{"formula": "Rb2Ga2SeS3", "sg": "Cm", "xc": "r²SCAN+rVV10", "volume [Å3/atom]": 29}
{"formula": "Ag3I2Br", "sg": "Immm", "xc": "r²SCAN+rVV10", "D_calc [g/cm3]": 6.87, "decomposition energy (negative if stable) [meV/atom]": 10, "cohesive energy of the solid [eV/atom]": 2.63}
{"formula": "Lu2RuC2", "sg": "Pnma", "xc": "DFT (PBE)", "theoretical energy band gap [eV]": 0.0}
{"formula": "CuMnSeI", "sg": "Pmm2", "xc": "r²SCAN+rVV10", "site magnetic moment (max.) [μ_B]": 4.10, "magnetization [T]": 0.00, "ferromagnetic stabilization energy relative to the lowest competing magnetic order [meV per magnetic atom]": -113}